When N on Ga's site in wurtzite GaN [P63mc] (charge +2, Cs symmetry, local vibrational mode: the 3rd highest of 7) is calculated with r²SCAN, the kinetic energy distribution (KED) fraction of the mode for N at 1.41 Å from the defect N (higher-share atom of 2) is 0.30, the E_kin(atom)/E_kin(mode) for N at 1.41 Å from the defect N (smaller ratio of 2 such atoms) is 0.29, the normalised kinetic energy distribution (KED) weight in the mode for a neighbouring N atom 1.30 Å away from the defect's N is 0.25 and the kinetic energy distribution (KED) fraction for the N atom in the defect is 0.14.

We ran r²SCAN on the Cl–Si complex (Cl_C–Si_C) in 4H-silicon carbide (4H polytype, charge +3, C1 symmetry, local vibrational mode: the 2nd highest of 2, in a phonon gap) and found that its kinetic energy distribution (KED) fraction for the Si atom in the defect is 0.45, its fractional contribution to the mode's kinetic energy from one Si neighbor 2.14 Å from the defect Si (top contributor of 2 such neighbors) is 0.24, its kinetic energy distribution (KED) fraction of the mode for Si at 2.14 Å from the defect Si (lower-share atom of 2) is 0.12 and its polar angle θ of the displacement relative to c (defect Si) is 49 degrees.

When the C–S complex (C_Si–S_Si) in silicon (charge 0, C3v symmetry, local vibrational mode: the only one, 2-fold degenerate) is calculated with r²SCAN, the kinetic energy distribution (KED) fraction for the C atom in the defect is 0.81, the mode KE fraction on one Si at 1.86 Å from defect C (higher of 2 values) is 0.07, the lesser of the fractional contributions to the mode kinetic energy from the 2 Si neighbours 1.86 Å away from the C of the defect is 0.07 and the fractional contribution to the mode kinetic energy from a Si neighbour 1.87 Å away from the C of the defect is 0.06.

We ran r²SCAN on the N–H complex (N_O–Hᵢ) in cubic indium(III) oxide (charge 0, C1 symmetry, local vibrational mode: the highest of 4, mainly a stretch of N-H) and found that its kinetic energy distribution (KED) fraction for the H atom in the defect is 0.94, its kinetic energy distribution (KED) fraction for the N atom in the defect is 0.06 and its angular deviation from ⟨111⟩ of the motion of the hydrogen atom in the defect is 5 degrees.

We ran r²SCAN on the Al–N complex (Al_Zn–N_O) in zinc oxide (charge 0, Cs symmetry, local vibrational mode: the 6th highest of 9, mainly a stretch of Zn-N) (remark: may lie within the host's longitudinal optical band) and found that its kinetic energy distribution (KED) fraction for the N atom in the defect is 0.72, its normalized kinetic energy distribution (KED) weight in the mode for a neighboring O atom 1.81 Å away from the defect's Al is 0.04, its fractional contribution to the mode kinetic energy from a Zn neighbour 1.95 Å away from the N of the defect is 0.03 and its polar angle θ of the displacement relative to c (defect N) is 18 degrees.

We ran r²SCAN on the Ca–N complex (Ca_Hf–N_O) in monoclinic hafnia (charge +1, at a 3-fold site of O, C1 symmetry, local vibrational mode: the only one, mainly a stretch of O-N) and found that its kinetic energy distribution (KED) fraction for the N atom in the defect is 0.55 and its normalized kinetic energy distribution (KED) weight in the mode for a neighboring O atom 1.27 Å away from the defect's N is 0.45.

When B on Si's site next to interstitial Na in α-quartz SiO2 [P3221] (charge 0, C1 symmetry, local vibrational mode: the 2nd highest of 3, in a phonon gap) is calculated with r²SCAN, the kinetic energy distribution (KED) fraction for the B atom in the defect is 0.46, the mode kinetic energy fraction on the larger contributor of 2 nearby Si atoms is 0.19, the normalized kinetic energy distribution (KED) weight in the mode for a neighboring O atom 1.43 Å away from the defect's B is 0.10, the mode kinetic energy fraction on the smaller contributor of 2 nearby Si atoms is 0.06, the normalized kinetic energy distribution (KED) weight in the mode for a neighboring O atom 1.45 Å away from the defect's B is 0.04 and the normalized kinetic energy distribution (KED) weight in the mode for a neighboring O atom 1.50 Å away from the defect's B is 0.02.

When the Al–vacancy complex (Al_Ga–V_O) in IGZO [P2/m, #10] (Ga and Zn ordered in rows, charge +2, C1 symmetry, local vibrational mode: the highest of 4, mainly a stretch of O-Al) is calculated with r²SCAN (remark: the structure may be metastable in r2SCAN), the normalized kinetic energy distribution (KED) weight in the mode for a neighboring O atom 1.73 Å away from the defect's Al is 0.57, the kinetic energy distribution (KED) fraction for the Al atom in the defect is 0.35 and the normalized kinetic energy distribution (KED) weight in the mode for a neighboring O atom 1.76 Å away from the defect's Al is 0.02.

We ran r²SCAN on the Mg–H complex (Mg_Zr–Hᵢ) in monoclinic zirconium dioxide (charge -1, C1 symmetry, local vibrational mode: the highest of 2, mainly a stretch of O-H) and found that its kinetic energy distribution (KED) fraction for the H atom in the defect is 0.94 and its normalized kinetic energy distribution (KED) weight in the mode for a neighboring O atom 0.99 Å away from the defect's H is 0.06.

We ran r²SCAN on the Si–H complex (Si_Ga–Hᵢ) in monoclinic gallium(III) oxide (charge 0, at a 4-fold site of Ga, C1 symmetry, local vibrational mode: the 4th highest of 5, mainly a stretch of O-Si) (remark: may lie within the host's longitudinal optical band) and found that its proportion of the vibrational mode's kinetic energy carried by an O neighbour 1.70 Å away from the Si of the defect (greater share of 2 such neighbours) is 0.55, its kinetic energy distribution (KED) fraction for the Si atom in the defect is 0.25 and its KE(O)/KE(mode) for O at 1.70 Å from defect Si (lower ratio of 2 such atoms) is 0.04.

When the C–P complex (C_Si–P_Si) in beta-silicon nitride (charge -1, C1 symmetry, local vibrational mode: the highest of 5, mainly a stretch of N-P) is calculated with r²SCAN, the normalized kinetic energy distribution (KED) weight in the mode for a neighboring N atom 1.54 Å away from the defect's P is 0.76, the kinetic energy distribution (KED) fraction for the P atom in the defect is 0.17 and the fractional contribution to the mode kinetic energy from a Si atom in the neighbourhood of the defect is 0.03.

When Be on Al's site in α-Al2O3 [R-3c] (charge +1, C1 but nearly C3 symmetry, local vibrational mode: the 2nd highest of 2) is calculated with r²SCAN (remark: may lie within the host's longitudinal optical band), the kinetic energy distribution (KED) fraction for the Be atom in the defect is 0.53, the normalized kinetic energy distribution (KED) weight in the mode for a neighboring O atom 1.60 Å away from the defect's Be is 0.13, the proportion of the vibrational mode's kinetic energy carried by an O neighbour 1.59 Å away from the Be of the defect (greater share of 2 such neighbours) is 0.05, the KE(O)/KE(mode) for O at 1.59 Å from defect Be (lower ratio of 2 such atoms) is 0.04 and the polar angle θ of the displacement relative to c (defect Be) is 88 degrees.

When interstitial H in h-BN [P63/mmc] (at the measured lattice, charge +1, C3v symmetry, local vibrational mode: the only one, mainly a stretch of N-H) is calculated with r²SCAN, the kinetic energy distribution (KED) fraction for the H atom in the defect is 0.94, the normalized kinetic energy distribution (KED) weight in the mode for a neighboring N atom 1.04 Å away from the defect's H is 0.06 and the polar angle θ of the displacement relative to c (defect H) is 0 degrees.

When the N–Si complex (N_Ge–Si_Ge) in germanium (at the measured lattice, charge 0, Cs symmetry, local vibrational mode: the 2nd highest of 5) is calculated with r²SCAN, the kinetic energy distribution (KED) fraction for the N atom in the defect is 0.85, the kinetic energy distribution (KED) fraction for the Si atom in the defect is 0.09, the fractional contribution to the mode kinetic energy from a Ge neighbour 2.00 Å away from the N of the defect is 0.03, the fractional contribution to the mode kinetic energy from a Ge neighbour 2.01 Å away from the N of the defect is 0.02 and the angular deviation from ⟨110⟩ of the motion of the nitrogen atom in the defect is 0 degrees.

When the vacancy–H complex (V_O–Hᵢ) in sinoite (disilicon dinitride oxide) (charge -1, C1 symmetry, local vibrational mode: the 2nd highest of 2, in a phonon gap) is calculated with r²SCAN, the mode kinetic energy fraction on the larger contributor of 2 nearby N atoms is 0.31, the kinetic energy distribution (KED) fraction for the H atom in the defect is 0.22, the mode kinetic energy fraction on the smaller contributor of 2 nearby N atoms is 0.15 and the fractional contribution to the mode kinetic energy from a Si neighbour 1.55 Å away from the H of the defect is 0.09.